formula & space group & system & theory & remark & γ_surf [J m⁻²] \\
\hline
MgZrN2 & Pnma & (001) surface, 11.1 Å film & r2SCAN+D3(BJ)-ATM & - & 1.7 \\
CaRu4Sn6 & I-42m & (001) facet, slab thickness = 4.9 Å & rMS-RPBEl & doubtful: it includes the strain energy of another functional's geometry & 1.4 \\
Cr3Al4 & I4/mmm & (100) facet, slab thickness = 4.5 Å & r2SCAN & doubtful: it includes the strain energy of another functional's geometry & 1.7 \\
LaCoBN & P4/nmm & (100) facet, slab thickness = 12.9 Å & r2SCAN & - & 1.9 \\
RuRh2Pt6 & C2/m & (010) facet, slab thickness = 5.8 Å & r2SCAN & - & 2.3 \\
Zr3Ti2Ag & P4/mmm & (110) facet, slab thickness = 4.3 Å & EAM (force field) & - & 1.5 \\
half-Heusler TaCoSn & F-43m & (110) surface, 8.3 Å film & r2SCAN & - & 2.4 \\
MgZr2Ir3 & P4/mmm & (110) facet, slab thickness = 9.3 Å & PET-OMat-S (machine-learned potential) & - & 1.5 \\
ZnMoN2 & P63/mmc & (11-20) facet, slab thickness = 5.8 Å & HISS & doubtful: it includes the strain energy of another functional's geometry & 2.8 \\
CsRbAuCl & R3m & (11-20) facet, slab thickness = 7.2 Å & r2SCAN & - & 0.2 \\
TaPd2 & Immm & (010) surface, 3.8 Å film & HSE06 & doubtful: it includes the strain energy of another functional's geometry & 2.4 \\
ordered Cd0.8Hg0.2O & I4/m & (001) facet, slab thickness = 7.1 Å & r2SCAN & - & 0.7 \\
SrCa2Ir & Cmcm & (001) facet, slab thickness = 4.6 Å & LDA & - & 0.8 \\
Sc2HfIr3 & P4/mmm & (110) facet, slab thickness = 8.8 Å & vdW-DF3-opt2 & doubtful: it includes the strain energy of another functional's geometry & 2.1 \\
FeNiSe4 & P21/c & (010) facet, slab thickness = 11.6 Å & LDA & doubtful: it includes the strain energy of another functional's geometry & 0.7 \\
RhPt2Zn & I4/mmm & (100) facet, slab thickness = 7.7 Å & PET-OMat-S (machine-learned potential) & - & 1.8 \\
InAu2Sb & Pmmn & (100) facet, slab thickness = 8.7 Å & PBEsol & - & 0.8 \\
TiMo8 & C2/m & (010) facet, slab thickness = 6.6 Å & r2SCAN & - & 3.1 \\
Ca2SiS4 & Fddd & (010) surface, 11.9 Å film & r2SCAN+D3(BJ)-ATM & - & 0.8 \\
Ta2S3 & P21/m & (110) surface, 11.4 Å film & GAM & doubtful: it includes the strain energy of another functional's geometry & 1.0 \\
ScAgSnS3 & Cmcm & (010) surface, 20.5 Å film & GAM & doubtful: it includes the strain energy of another functional's geometry & 0.1 \\
Sn4PSe3 & I4/mmm & (100) facet, slab thickness = 5.8 Å & r2SCAN & - & 0.2 \\
MgInAl & P4/nmm & (100) facet, slab thickness = 10.8 Å & LDA & doubtful: it includes the strain energy of another functional's geometry & 0.7 \\
Au5Ag4Zn & P4/mmm & (110) surface, 8.1 Å film & PBEsol & - & 1.2 \\